CaPd12Bi3 (P4/mmm); r2SCAN meta-GGA; states at the Fermi level 0.30 per eV per atom
Sn3FeSr (I4mm); r2SCAN meta-GGA; states at Fermi level with spin-orbit coupling 0.59 per eV per atom
WTi4 (P2_1/m); r2SCAN meta-GGA; electrons per atom (filled shells, Ti 3d) 2.9; band centre from the Fermi level (filled shells, Ti 3d) -1.24 eV; electrons per atom (filled shells, W 5d) 5.2; band centre from the Fermi level (filled shells, W 5d) -1.94 eV
Ba2Sr2Sn15 (R-3m); r2SCAN meta-GGA; formation energy -0.25 eV/atom
Li3AgPu2S6 (C2/m); r2SCAN meta-GGA; field gradient Vzz (Ag) 1.48 ×10²¹ V/m²; field gradient's asymmetry (Ag) 0.52
FeMg3Si2O8 (Pmc2_1); r²SCAN+U; energy above hull 1 meV/atom; density 3.53 g/cm³
C12H6O2Br4 (C2); r²SCAN+rVV10; nearest neighbours (H–O) 0.98 Å; nearest neighbours (C–H) 1.08 Å; nearest neighbours (C–O) 1.34 Å; nearest neighbours (C–C) 1.38 Å; nearest neighbours (C–Br) 1.89 Å
Al2La4O9 (P2_1/c); r2SCAN meta-GGA; electron density of states mass 0.62 m_e; effective density of conduction states at 300 K 1.2e+19 per cm³; distance to the next conduction band 0.49 eV; hole mass 9.1 m_e; hole density of states mass 11 m_e; effective density of valence states at 300 K 9.5e+20 per cm³
RuTiP (Pnma); r2SCAN meta-GGA; interband ε2 (3 eV) 18; interband ε2 (5 eV) 11
Ca2NpTcN5 (Cmc21); r2SCAN meta-GGA; hole mass (along a) 0.98 m_e; hole mass (along c) 4.0 m_e; hole mass (along b) 32 m_e
Rh5TaMg2B2 (P4/mbm); r2SCAN meta-GGA; states at the Fermi level per eV per atom of its element (Ta 5d) 0.23; states at the Fermi level per eV per atom of its element (Rh 4d) 0.29; states at the Fermi level per eV per atom of its element (B 2p) 0.16
ordered Ba0.5Ca0.5LaTe2 (P2/m); r²SCAN+rVV10; field gradient Vzz (Ba) 1.07 ×10²¹ V/m²; field gradient's asymmetry (Ba) 0.68; quadrupole coupling size (Ba) 6.09 MHz; highest NQR line (Ba) 3.27 MHz; field gradient Vzz (Ca) 0.11 ×10²¹ V/m²; field gradient's asymmetry (Ca) 0.87